{"compound": "M-fergusonite lutetium niobate", "system": "Ni at the Nb position (NiNb)", "method": "r2SCAN with HSE06 band edges", "remark": "further charges may be stable", "(+2/+3) CTL above the VBM [eV]": 0.10}
{"compound": "ordered Mg0.5Hg0.5Te", "space_group": "No. 122", "system": "Gd at the Hg position (GdHg)", "method": "r2SCAN+rVV10 with HSE06 band edges", "remark": "further charges may be stable; 4f levels left out", "(-1/+1) CTL above the VBM [eV]": 1.58, "(-1/+1) CTL below the CBM [eV]": 0.05}
{"compound": "dibarium trisilicate", "space_group": "No. 14", "system": "vanadium at the Si position, 4e site (0.15, 0.18, 0.39)", "method": "r2SCAN with HSE06 band edges", "(0/+1) CTL above the VBM [eV]": 3.31, "(0/+1) CTL below the CBM [eV]": 2.99, "(-1/0) CTL above the VBM [eV]": 4.85, "(-1/0) CTL below the CBM [eV]": 1.45}
{"compound": "clinobarylite (BaBe2O7Si2)", "system": "Ni at the Be position (NiBe)", "method": "r2SCAN with HSE06 band edges", "(+1/+2) CTL above the VBM [eV]": 0.12}
{"compound": "α-vanadia", "space_group": "No. 59", "system": "Co at the vanadium position (Co(V))", "method": "r2SCAN+rVV10 with HSE06 band edges", "(-1/0) CTL above the VBM [eV]": 2.23, "(-1/0) CTL below the CBM [eV]": 1.04, "(-2/-1) CTL above the VBM [eV]": 2.54, "(-2/-1) CTL below the CBM [eV]": 0.73}
{"compound": "strontium orthostannate", "space_group": "No. 64", "system": "Gd at the Sr position (GdSr)", "method": "r2SCAN with HSE06 band edges", "remark": "4f levels left out", "(0/+1) CTL above the VBM [eV]": 4.58, "(0/+1) CTL below the CBM [eV]": 0.02}
{"compound": "rhombohedral lanthanum aluminum oxide", "system": "N–F defect pair (NO–FO)", "method": "r2SCAN meta-GGA", "remark": "the host may rearrange around F_O–N_O(+3); the host may rearrange around F_O–N_O(+2)", "(+2/+3) CTL above the VBM [eV]": 0.24}
{"compound": "S3SbY", "space_group": "No. 11", "system": "S self-interstitial (S(i))", "method": "HSE06 hybrid DFT", "remark": "further charges may be stable", "(-2/0) CTL above the VBM [eV]": 0.57, "(-2/0) CTL below the CBM [eV]": 0.82}
{"compound": "As2CuGa3Se2", "space_group": "No. 115", "system": "interstitial H atom (H(i))", "method": "HSE06 hybrid DFT", "remark": "further charges may be stable", "(-1/+1) CTL above the VBM [eV]": 0.88, "(-1/+1) CTL below the CBM [eV]": 0.09}
{"compound": "Mg2N2Zn", "space_group": "No. 139", "system": "Gd at the Zn position (GdZn)", "method": "r2SCAN with HSE06 band edges", "remark": "4f levels left out", "(0/+1) CTL above the VBM [eV]": 1.29, "(0/+1) CTL below the CBM [eV]": 0.04}
{"compound": "CuZn2InSe4", "space_group": "I-42m", "system": "interstitial H", "method": "HSE06 hybrid DFT", "(-1/+1) CTL above the VBM [eV]": 1.26, "(-1/+1) CTL below the CBM [eV]": 0.18}
{"compound": "Al2As4Sr3", "space_group": "No. 15", "system": "As self-interstitial (As(i))", "method": "r2SCAN+rVV10 with HSE06 band edges", "(-1/0) CTL above the VBM [eV]": 0.74, "(-1/0) CTL below the CBM [eV]": 1.03}